a-Al0.8B0.2OxNy (N/(N+O) = 0.34); r2SCAN+rVV10 (remark: a learned potential made the glass); density 2.994 g/cm³; Young's modulus (Y) 162 GPa; mean cation coordination number 4.11; mean bond length 1.778 Å; per-atom formation energy -2.41 eV atom⁻¹
amorphous Y78Zr22 oxide; r2SCAN+rVV10 (remark: a learned potential made the glass); density 5.114 g/cm³; Young's modulus (Y) 103 GPa; mean cation coordination number 6.08; mean bond length 2.249 Å; per-atom formation energy -3.78 eV atom⁻¹
a-Bi0.58Nb0.35Ti0.07O1.885; r2SCAN+rVV10 (remark: a learned potential made the glass); density 7.038 g/cm³; Young's modulus (Y) 58.6 GPa; mean cation coordination number 5.57; mean bond length 2.167 Å; per-atom formation energy -2.14 eV atom⁻¹
a-Hf0.73Al0.27O1.865; r2SCAN+rVV10 (remark: a learned potential made the glass); density 8.130 g/cm³; Young's modulus (Y) 155 GPa; mean cation coordination number 5.97; mean bond length 2.044 Å; per-atom formation energy -3.60 eV atom⁻¹
a-Al0.7B0.3O1.5; r2SCAN with HSE06's shift (remark: a learned potential made the glass); computed Tauc optical gap 6.25 eV; refractive index (633 nm) 1.614
a-Zr0.6Y0.4O1.8; r2SCAN with HSE06's shift (remark: a learned potential made the glass); computed Tauc optical gap 5.17 eV; refractive index (633 nm) 2.107
amorphous Si50Zr50 oxynitride with 25% N; DFT (r2SCAN) (remark: a learned potential made the glass); static relative permittivity 13.2
a-Hf0.67Si0.23Al0.1OxNy (N/(N+O) = 0.3); DFT (r2SCAN) (remark: a learned potential made the glass); static relative permittivity 17.3
a-Zn0.36Ga0.32Sn0.25Ge0.07O1.48; DFT (r2SCAN) (remark: a learned potential made the glass); static relative permittivity 12.8
a-Zr0.72Al0.28O1.86; r2SCAN with HSE06's shift (remark: a learned potential made the glass); computed Tauc optical gap 5.21 eV; refractive index (633 nm) 2.079
a-Ge21Sb39Te40; r2SCAN with HSE06's shift (remark: a learned potential made the glass); refractive index (1550 nm) 5.430
a-Y0.66Nb0.28Ti0.06O1.81; r2SCAN+rVV10 (remark: a learned potential made the glass); density 5.137 g/cm³; Young's modulus (Y) 111 GPa; mean cation coordination number 6.43; mean bond length 2.208 Å; per-atom formation energy -3.55 eV atom⁻¹
a-La0.6Ti0.29Si0.11O1.7; r2SCAN+rVV10 (remark: a learned potential made the glass); density 5.410 g/cm³; Young's modulus (Y) 87.8 GPa; mean cation coordination number 6.39; mean bond length 2.307 Å; per-atom formation energy -3.60 eV atom⁻¹
a-La0.93Al0.07O1.5; r2SCAN+rVV10 (remark: a learned potential made the glass); density 6.017 g/cm³; Young's modulus (Y) 75.6 GPa; mean cation coordination number 6.11; mean bond length 2.416 Å; per-atom formation energy -3.62 eV atom⁻¹
a-Ge47Se25Te28; r2SCAN with HSE06's shift (remark: a learned potential made the glass; this method failed a lab check: Tauc gap, between like materials); computed Tauc optical gap 0.669 eV
amorphous Sb22Ge12Si7Se59; r2SCAN+rVV10 (remark: a learned potential made the glass); density 4.580 g/cm³; Young's modulus (Y) 15.4 GPa; average coordination number Z 2.62; mean bond length 2.504 Å; per-atom formation energy -0.221 eV atom⁻¹